Computed values

Within r2SCAN+rVV10, amorphous La-Ta-O (cation ratio La:Ta = 51:49) (remark: a learned potential made the glass) is found to have a density of 7.20 g/cm³. Within DFT-r2SCAN, iron-zirconium-cobalt-phosphorus glass (72 at.% Fe, 13 at.% Zr, 6 at.% Co and 9 at.% P) (remark: a learned potential made the glass) is found to have a harmonic heat capacity (500 K) of 0.412 J/(g K) and a harmonic heat capacity (600 K) of 0.416 J/(g K). Within r2SCAN+rVV10, amorphous Al-Hf-O (cation ratio Al:Hf = 59:41) (remark: a learned potential made the glass; this method failed its lab check; its conductivities tend to be low) is found to have a Allen-Feldman thermal conductivity (600 K) of 1.20 W/(m K). Hafnium-site ruthenium in amorphous Hf2Si2N2O5 (mean over sites) was studied in DFT-HSE06 (remark: this method missed its lab check in oxides; a learned potential made the glass; only 3 of 6 sites gave a value), where its vertical level above valence band (charge 0 to +1) equals 0.13 eV and its vertical level below conduction band (charge 0 to +1) equals 4.27 eV.